DFT results

When an O vacancy near the interface of HfO2 on In-terminated InP(001) (0.3 Å into the amorphous HfO2 from interface 1, the upper cation-terminated (001) face of InP against HfO2, at a site bonded to 1 Hf + 2 In) is calculated with r2SCAN (remark: one site in one model; a metastable level in HSE06; includes a wider rearrangement of the stack; the same calculation in HSE06 missed its lab check), the thermodynamic charge transition level ε(+1/0) referenced to the InP valence band maximum is 0.73 eV.